formula  symmetry  method  remark  mixing energy relative to LaH<sub>2</sub>Br and LaH<sub>2</sub>Cl in the R-3m structure [meV per atom]
La2H4BrCl  P2/m  HSE06+D3  -  0.340
monoclinic La<sub>4</sub>H<sub>8</sub>Br<sub>3</sub>Cl  #6  vdW-DF-cx  doubtful: it includes the strain energy of another functional's geometry  0.675